Simulation summary

## the second intermediate in the aqueous cleavage of the Sn-N bond of Sn(OH)3-NHSn(OH)3 (a cluster model of the oxidised surface of a nitride of Sn) by HF2⁻, 3 further explicit waters, etchant at 1 mol/L, a path on which the metal first binds the new group; at this point: with the bond whole and a new group other than water on the metal
B3LYP-D4/C-PCM results
Sn–N distance to the leaving group: 2.205 Å

## interstitial H in a non-crystalline In-Ga-Zn mixed oxide (In:Ga:Zn = 2:1:3 by moles of metal), site-averaged
r²SCAN results
remark: a learned potential made the glass; not checked against measurements; in r2SCAN it would probably ionise first at some sites
smallest activation energy for an elementary H jump between metal cations, charge state -1: 0.75 eV

## monoclinic Ga2O3 (space group C2/m), β-Ga2O3 structure, b < c < a, β = 104°, (100)[00-1] shear, other stress components relaxed
r²SCAN results
minimum Ga–O distance at maximum stress among atoms that are neighbors in the unstrained crystal: 1.82 Å
max. Ga-O interatomic distance at max. stress (zero-strain neighbor list): 2.19 Å

## low-density amorphous InGaZnO4 (5.24 g/cm³), Ga atom (bonded to 4 O at 1.83 to 1.89 Å), quenched sample no. 2, free of defects
r²SCAN results
remark: such values missed their lab check; a learned potential made the glass
nuclear quadrupole coupling constant C_Q of ⁷¹Ga: 11.6 MHz
η (EFG): 0.25

## clean (0001) facet of Ru, reaction Ru(tmm)(CO)3 → C7H5O3Ru* + H* (by C-H scission; Ru(tmm)(CO)3 = tricarbonyl(trimethylenemethane)ruthenium) at a full inhibitor layer of N,N-dimethylaniline (bound by PhNMe2 → C8H10N* + ½ H2; 1.9 per nm²), slab cell with a surface area of 1.57 nm²
r2SCAN+rVV10 results
remark: the inhibitors move aside, over an unknown barrier
C–H distance of the forming or breaking bond in the activated complex: 1.62 Å
H–Ru distance of the forming or breaking bond in the activated complex: 1.70 Å
C–Ru distance of the forming or breaking bond in the activated complex: 2.10 Å

## a-InZnO (In:Zn = 2:1), O atom (bonded to 2 In and 2 Zn; 3.46 Å from the defect) at interstitial H (charge +1; as a hydroxyl; nearest metals In at 2.6 Å, In at 2.6 Å, Zn at 2.7 Å, Zn at 2.8 Å and Zn at 3.0 Å)
r²SCAN results
remark: not checked against measurements; a learned potential made the glass; includes a lasting rearrangement of the glass; without the cell's charged background, about 0.2 eV higher per unit of positive charge; with the core hole its sign may differ
initial-state chemical shift of the O 1s binding energy from its mean in the defect-free film: -0.09 eV
initial-state O 1s core-level shift (CLS) from the same atom's binding energy in the pristine structure: 0.08 eV

## polar orthorhombic (Pca21) HfO2 with Ce on 6.25% of the cation sites, (001) film at -1% biaxial strain, one quasi-random Hf30Ce2O64 cell
r2SCAN+rVV10 results
mean q_B(Ce): 2.41 e
mean q_B(Hf): 2.73 e
mean q_B(O): -1.35 e

## gas-phase reaction Ti(OtBu)4 + NH3 → Ti(NH2)(OtBu)3 + tBuOH
PBE0-D3(BJ) results
remark: not checked against measurements
heat of reaction at 298 K (ΔH, negative if exothermic): 74.5 kJ mol⁻¹
reaction entropy change at 298 K, 1 bar: 46 J/(mol K)

## orthorhombic AsGeSe (space group Pnna), Cl dopant on a Se site (Cl_Se)
r2SCAN+rVV10 with HSE06 band edges results
remark: a charge may not be stable; such peaks were too low in GaN; this method missed its lab check on levels
vertical emission energy for radiative hole capture by the 0 state: 0.89 eV

## bare TiN(100), reaction Ru(EtCp)(dmpd) → Ru(dmpd)* + EtCp* (Ru(EtCp)(dmpd) = (2,4-dimethylpentadienyl)(ethylcyclopentadienyl)ruthenium) at a full inhibitor layer of butanethiol (bound by BuSH → C4H9S* + ½ H2; 5.6 per nm²), less one molecule per cell,, 1.78 nm² cell
optB88-vdW//r2SCAN+rVV10 results
remark: not checked against measurements; from a constrained structure, not a true saddle; the reference layer relaxed to a lower form
transition-state level, with the zero of energy at the separated reactants: 5.75 eV
shift of the transition-state energy by the inhibitor, inhibited less uninhibited surface, each at its best site: 5.56 eV

## silicon–hydrogen bond cleavage by the OH⁻ ion in water for silicon modeled as a Si(SiH3)2F-H cluster, extra explicit waters: 3, etchant: 1 M, mechanism: associative
DLPNO-CCSD(T)/CBS//B3LYP-D4 plus ωB97M-V/SMD solvation results
remark: this method missed its lab check
Gibbs free energy of the reactant complex relative to the separated reactants at 25 °C: 41.3 kJ mol⁻¹
ΔG of the adduct intermediate with respect to the separate reactants at 25 °C: -12.4 kJ mol⁻¹
ΔG(separated reactants → TS2) at 25 °C (2 H transfers with Si–H bond breaking): 41.3 kJ mol⁻¹
Gibbs free energy of the product complex relative to the separated reactants at 25 °C: -94.1 kJ mol⁻¹

## clean (110) facet of W, tetrakis(dimethylamido)hafnium adsorbed on a full inhibitor layer of butyl(dimethylamino)dimethylsilane (bound by SiMe2(nBu)(NMe2) → SiC8H20N* + ½ H2; 2.0 per nm²), slab cell with a surface area of 1.48 nm²
transition-state theory on optB88-vdW//r2SCAN+rVV10 results
remark: not checked against measurements; with estimated vibrations
molecular desorption activation energy from the local Arrhenius slope at 250 °C: 1.09 eV
log10 of the molecular desorption rate constant in s⁻¹ at 150 °C: 6.1
log10 of the molecular desorption rate constant in s⁻¹ at 250 °C: 8.6
log10 of the molecular desorption rate constant in s⁻¹ at 350 °C: 10.3

## rock salt AlN with Zn on 12.5% of the cation sites and Si on 12.5% of the cation sites, stress-free, one quasi-random Al36Zn6Si6N48 cell
r2SCAN+rVV10 results
effective CN of N: 5.8
average first-shell bond length of N: 2.015 Å

## hydroxylated monoclinic ZrO2(-111) with 4.5 bridging OH nm⁻², 3-hexyne adsorbed, in-plane cell area 1.33 nm², pressure of the gas 10 Pa
transition-state theory on HSE06-D3(BJ)//r2SCAN+rVV10 results
remark: not checked against measurements
log10 of the fractional coverage of physisorbed or chemisorbed intact molecules in equilibrium with the gas at 250 °C, not counting reactions: -4.5

## InAl7N8 (space group Cm), Si on N's site, an ordered alloy, on the 2a site with 4 Al neighbours at a mean 1.94 Å, with the pure elements as reservoirs
rev-vdW-DF2 with HSE06 band edges results
remark: not checked against measurements
defect formation enthalpy with the Fermi energy at midgap: 7.30 eV
defect charge state q (E_F at midgap): 0.00 e

## conversion of adsorbed CHC and adsorbed oxygen into adsorbed C2 and adsorbed OH on Mo(111)
RPBE//rev-vdW-DF2 results
remark: not checked against measurements
reaction energy E_rxn, non-interacting separate adsorbates: 0.08 eV

## a-Al2O3 (7.2 OH/nm²), O atom (bonded to H and C, and to Al of the surface) of intact adsorbed BuOH, adsorption density 0.90 nm⁻²
r2SCAN ΔSCF on r2SCAN+rVV10 geometries results
remark: one small patch, and a learned potential made the glass; the surface is metastable, as it has a lower form
O 1s core ionization energy (relative to the vacuum level of the surface with no adsorbate, calibrated using one experimental peak): 539.50 eV
O 1s chemical shift referenced to the substrate's own O 1s line: 3.46 eV
O 1s initial-state shift vs. the substrate line: 2.59 eV
final-state term of ΔE_B(O 1s) relative to the substrate peak: 0.87 eV

## MoNBr2(ads) on β-Mo2N(001) (Mo/N-term.)
r2SCAN+rVV10//rev-vdW-DF2 results
remark: the same calculation in rev-vdW-DF2 missed its lab check; some starts fell apart, so it may be short-lived
reaction energy to form it from solid molybdenum and gaseous HBr, NH3 and H2: -3.43 eV

## the aqueous oxidation of the Si-Si bond of SiH3-SiH3 (a cluster model of silicon) by peracetic acid, 3 further explicit waters, etchant at 1 mol/L, one-step oxidation
PBE0-D3(BJ)/SMD//B3LYP-D4 results
remark: this method missed its lab check
Gibbs free energy of the reactant complex relative to the separated reactants at 25 °C: 22.6 kJ mol⁻¹
Gibbs energy of the transition state relative to the separated reactants (2 Si-O bonds form, Si-Si breaks, O-O breaks and H transfer, 25 °C): 103.9 kJ/mol
Gibbs free energy of the product complex relative to the separated reactants at 25 °C: -456.5 kJ mol⁻¹

## cubic AlIr (space group Pm-3m), substitutional Co on the Ir sublattice at an anti-phase boundary on (110), R = 1/2[1-11], after in-plane sliding away from the ideal structure
r²SCAN results
remark: not checked against measurements; the reference site may not be converged
segregation energy at the site closest to the fault plane (negative = bound): 0.383 eV
minimum segregation energy among sites near the fault, negative if attractive: 0.325 eV

## 4H-SiC (space group P63mc), Ta on Si's site, on the quasi-cubic site of Si, net spin 0 μB at charge +1 and 1 μB at charge 0
DD-r2SCAN results
remark: from an extrapolated curve; such barriers missed their lab check, and real ones can be far lower
classical electron capture barrier at charge +1 from the configuration coordinate diagram: 0.24 eV

## hydroxylated rutile-phase SnO2(110) bearing 4.7 terminal and 4.7 bridging OH groups per nm², reaction O-Sn(NMe2)3* + H2O → O-Sn(NMe2)2(OH)* + HNMe2 (co-reactant's ligand exchange; following O-H* + Sn(NMe2)4 → O-Sn(NMe2)3* + HNMe2; the grafted Sn is bonded to one O and one OH of the surface), lateral cell area of 1.29 nm²
RPBE//r2SCAN+rVV10 results
remark: not checked against measurements; other bonds change too; sensitive to the slab's thickness
energy of the separated products relative to the separated reactants: -1.55 eV

## reaction [Ru(H2O)6]³⁺ + CH2N5⁻ ⇌ [Ru(CH3N5)(OH)(H2O)4]²⁺ + H2O in aqueous solution, ligand, in any protonation state: 5-aminotetrazolate
PBE0-D3(BJ)/SMD//B3LYP-D4 with 12 explicit outer waters results
remark: the same calculation in ωB97M-V/SMD missed its lab check; the method's mean absolute error on like measurements is 2.2 log units
common logarithm of the equilibrium binding constant at 25 °C: 12.6

## electron-impact ion-pair formation from gas-phase WO2H2 giving W(O)H2⁺ and O⁻
PBE0-D3(BJ)//ωB97X-D3(BJ) results
remark: not checked against measurements
thermodynamic threshold (T = 0 K): 14.33 eV